DFT results

| Compound | Case | Functional | Remark | Shift of the onset of the O K-edge absorption (relative to the same atom without the defect) [eV] | Shift of the centroid of the O K-edge absorption (relative to the same atom without the defect) [eV] |
|---|---|---|---|---|---|
| amorphous InGaZnO4 | O atom (neighbours Ga at 1.91 Å (which has 3 O), Zn at 2.02 Å (4 O), Zn at 2.07 Å (4 O), Zn at 2.08 Å (4 O); 2.74 Å from the defect) at an O vacancy (charge 0; the missing O was bonded to 2 Ga and 1 Zn; nearest metals Ga at 1.4 Å, Ga at 1.5 Å, Zn at 2.8 Å, In at 2.9 Å and In at 3.4 Å) | r2SCAN with a full core hole | such values missed their lab check; a learned potential made the glass; includes a lasting rearrangement of the glass | -0.20 | -0.07 |